Computed values

TASK on r²SCAN geometries gives Zn2SnO4 (P4122) with Ce on 6.25% of the Sn sites (7.7×10²⁰ cm⁻³) (periodic array of neutral dopants, at the undoped r2SCAN lattice, no spin-orbit coupling) (remark: not checked against measurements) a calculated average second-lowest impurity-band energy in the gap above the valence-band edge of 2.73 eV, a calculated onset of the second-lowest impurity band in the band gap above the VBM of 2.71 eV, a calculated upper edge of the second-lowest dopant-induced band in the band gap above the valence-band maximum of 2.74 eV, an occupation fraction of the 2nd-lowest gap-state impurity band of 0.0 %, a share on Ce of the second-lowest impurity band in the gap of 97 % and a Ce neighbor projection of the second-lowest in-gap impurity band of 2 %.
TASK on r²SCAN geometries predicts that Ce-substituted rutile GeO<sub>2</sub> (P42/mnm) ([Ce] = 1.5×10²¹ cm⁻³, 4.17% of Ge sites) (periodic array of neutral dopants, undoped r2SCAN lattice, site symmetry mmm, no SOC) (remark: not checked against measurements; another form is close in energy, and other methods may prefer it) has a calculated average second-lowest impurity-band energy in the gap above the valence-band edge of 3.54 eV, a calculated onset of the second-lowest impurity band in the band gap above the VBM of 3.52 eV, a calculated upper edge of the second-lowest dopant-induced band in the band gap above the valence-band maximum of 3.55 eV, an occupation fraction of the 2nd-lowest gap-state impurity band of 0.0 %, a share on Ce of the second-lowest impurity band in the gap of 92 % and a Ce neighbor projection of the second-lowest in-gap impurity band of 5 %.
LAK on r²SCAN geometries predicts that rutile GeO2 (P42/mnm) with Ce on 6.25% of the Ge sites (2.2×10²¹ cm⁻³) (periodic array of neutral dopants, at the undoped r2SCAN lattice, site symmetry mmm, no spin-orbit coupling) (remark: not checked against measurements; another form is close in energy, and other methods may prefer it) has a calculated average second-lowest impurity-band energy in the gap above the valence-band edge of 3.14 eV, a calculated onset of the second-lowest impurity band in the band gap above the VBM of 3.13 eV, a calculated upper edge of the second-lowest dopant-induced band in the band gap above the valence-band maximum of 3.15 eV, an occupation fraction of the 2nd-lowest gap-state impurity band of 0.0 %, a share on Ce of the second-lowest impurity band in the gap of 97 % and a Ce neighbor projection of the second-lowest in-gap impurity band of 2 %.
r²SCAN predicts that 3C-SiC (F-43m) with Pb on 6.25% of the C sites (3.0×10²¹ cm⁻³) (periodic array of neutral dopants, at the undoped r2SCAN lattice, no spin-orbit coupling) (remark: not checked against measurements; the doped cell is a semimetal; the valence band edge is ill-defined) has a calculated average second-lowest impurity-band energy in the gap above the valence-band edge of 0.97 eV, a calculated onset of the second-lowest impurity band in the band gap above the VBM of 0.63 eV, a calculated upper edge of the second-lowest dopant-induced band in the band gap above the valence-band maximum of 1.39 eV, an occupation fraction of the 2nd-lowest gap-state impurity band of 99 %, a share on Pb of the second-lowest impurity band in the gap of 31 % and a Pb neighbor projection of the second-lowest in-gap impurity band of 20 %.